| Crystal | Space group | System | Theory | Remark | Result |
|---|---|---|---|---|---|
| HfZrO4 | P21/m | (010) surface, 5.4 Å film | hybrid DFT (HSE06) | doubtful: the cell's symmetry or starting geometry may have kept it from a lower structure | electron affinity χ 1.76 eV |
| ordered Ge₀.₂₅Si₀.₇₅O₂ | Cmmm, No. 65 | Ga-for-Si substitution (site 2 of 2), 1 in 6 | revPBE+D3(BJ) | - | calculated maximum bandgap in the neighbourhood of the Fermi energy 3.617 eV; calculated ε(lowest unoccupied) − ε(highest occupied) 0.000 eV |